Simulation summary

Task: estimate the DD-RSH-CAM result for a Li(Si) center in 3C-silicon carbide in F-43m.
Answer: dNN(Li–C) at q = +1 2.09 Å, Δr(Li) from the lattice site, q = +1 0.09 Å, dNN(Li–C) at q = 0 2.08 Å, Δr(Li) from the lattice site, q = 0 0.01 Å, dNN(Li–C) at q = -1 1.99 Å and Δr(Li) from the lattice site, q = -1 0.06 Å